Simulation summary

As<sub>5</sub>Te<sub>7</sub>I (Cm, monoclinic) was studied in r2SCAN+rVV10, where its average Bader charge of As equals 0.18 e, its average Bader charge of Te equals -0.10 e and its average Bader charge of I equals -0.20 e.

Ga2GeSb (I-42d) was studied in r2SCAN+rVV10, where its average Bader charge of Ga equals 0.30 e, its average Bader charge of Ge equals -0.31 e and its average Bader charge of Sb equals -0.30 e.

RbMgZnCl<sub>5</sub> (C2/c, monoclinic) was studied in r2SCAN+rVV10, where its average Bader charge of Rb equals 0.87 e, its average Bader charge of Mg equals 1.75 e, its average Bader charge of Zn equals 1.19 e and its average Bader charge of Cl equals -0.76 e.

CaAu(SeO<sub>3</sub>)<sub>2</sub> (C2/c, monoclinic) was studied in r2SCAN meta-GGA, where its average Bader charge of Ca equals 1.68 e, its average Bader charge of Au equals 0.88 e, its average Bader charge of Se equals 2.03 e and its average Bader charge of O equals -1.10 e.

ScAu<sub>4</sub>ZnAl<sub>2</sub> (R-3m, rhombohedral) was studied in r2SCAN meta-GGA, where its average Bader charge of Sc equals 1.65 e, its average Bader charge of Au equals -1.41 e, its average Bader charge of Zn equals 0.63 e and its average Bader charge of Al equals 1.68 e.

Within r2SCAN+rVV10, C<sub>12</sub>H<sub>24</sub>Cl<sub>4</sub>CuN<sub>6</sub>O<sub>8</sub>S<sub>2</sub> (P-1, triclinic) is found to have an average Bader charge of Cl of -0.25 e.

Within r2SCAN meta-GGA, HfCrMn (Imma) is found to have an average Bader charge of Hf of 1.15 e, an average Bader charge of Cr of -0.39 e and an average Bader charge of Mn of -0.76 e.

Rb<sub>3</sub>NbF<sub>7</sub> (Cm, monoclinic) was studied in r2SCAN meta-GGA, where its average Bader charge of Rb equals 0.92 e, its average Bader charge of Nb equals 2.71 e and its average Bader charge of F equals -0.78 e.

C<sub>10</sub>H<sub>6</sub>O<sub>4</sub> (P2<sub>1</sub>/c, monoclinic) was studied in r2SCAN+rVV10, where its average Bader charge of C equals 0.39 e, its average Bader charge of H equals 0.13 e and its average Bader charge of O equals -1.17 e.

C<sub>18</sub>H<sub>14</sub>Cl<sub>2</sub>N<sub>2</sub>Pd (C2/c, monoclinic) was studied in r2SCAN+rVV10, where its average Bader charge of N equals -1.26 e, its average Bader charge of H equals 0.09 e, its average Bader charge of Pd equals 0.73 e, its average Bader charge of C equals 0.09 e and its average Bader charge of Cl equals -0.56 e.

Within r2SCAN+rVV10, La(H2PO2)3·H2O (P-1) is found to have an average Bader charge of La of 2.36 e, an average Bader charge of H of -0.27 e, an average Bader charge of P of 3.44 e and an average Bader charge of O of -1.50 e.

BaAuSe<sub>2</sub> (P4mm, tetragonal) was studied in r2SCAN+rVV10, where its average Bader charge of Ba equals 1.47 e, its average Bader charge of Au equals 0.04 e and its average Bader charge of Se equals -0.75 e.

Pb2ZrTiO6 (Cm) was studied in r2SCAN meta-GGA, where its average Bader charge of Pb equals 1.40 e, its average Bader charge of Zr equals 2.66 e, its average Bader charge of Ti equals 2.29 e and its average Bader charge of O equals -1.29 e.

Ti<sub>5</sub>Al<sub>2</sub> (C2/m, monoclinic) was studied in r2SCAN meta-GGA, where its average Bader charge of Ti equals 0.44 e and its average Bader charge of Al equals -1.09 e.

BaSnGe (P3m1, trigonal) was studied in r2SCAN meta-GGA, where its average Bader charge of Ba equals 1.23 e, its average Bader charge of Sn equals -0.37 e and its average Bader charge of Ge equals -0.85 e.

Within r2SCAN meta-GGA, Sr<sub>2</sub>AlGe (P2<sub>1</sub>/m, monoclinic) is found to have an average Bader charge of Sr of 1.31 e, an average Bader charge of Al of -0.39 e and an average Bader charge of Ge of -2.22 e.